{"compound": "rhombohedral GaAl3O6", "space_group": "R3, rhombohedral", "system": "neutral v_O center (site 1 of 2), 40-atom simulation cell", "method": "DFT-PBEsol", "mean outward shift of the defect site's first shell of neighbours [Å]": -0.070, "largest shift of a host atom [Å]": 0.514}
{"compound": "Mg3SSeTe", "space_group": "P3m1", "system": "(11-20) surface, 10.6 Å film", "method": "DFT (r2SCAN)", "electron affinity [eV]": 3.07}
{"compound": "Ti4AlN3", "space_group": "P63/mmc", "system": "O substituting for N (site 2 of 2), 5.56% O", "method": "DFT-PBEsol", "lattice constant a [Å]": 2.967, "lattice constant c [Å]": 23.27, "mean distance from the doped site to its 6 nearest neighbours [Å]": 2.185, "change in volume per atom [%]": 0.197}
{"compound": "layered hexagonal AlN", "system": "(0001) surface plane, 12.6 Å thick", "method": "HSE06@PBE", "calculated band gap [eV]": 4.47, "measured": "bulk AlN (wurtzite, P63mc): band gap = 6.2 eV (300 K, direct)"}
{"compound": "trigonal In2AlP3", "space_group": "P3m1, trigonal", "system": "(11-20) surface plane, 6.1 Å thick", "method": "PET-OMat-S (machine-learned potential)", "surface energy [J/m²]": 0.67}
{"compound": "orthorhombic Cd3SSeTe", "space_group": "Imm2, orthorhombic", "system": "(1 0 0) surface plane, 6.6 Å thick", "method": "DFT-PBEsol", "remark": "doubtful: it includes the strain energy of another functional's geometry", "surface energy [J/m²]": 0.34}
{"compound": "cubic MgAg2Al", "space_group": "Fm-3m, cubic", "method": "DFT-PBE", "density of states within about 0.4 eV of the Fermi level [states/eV per atom]": 0.237}
{"compound": "trigonal Au4CuAgSn6", "space_group": "P3m1, trigonal", "method": "RPBE", "density of states within about 0.4 eV of the Fermi level [states/eV per atom]": 0.343}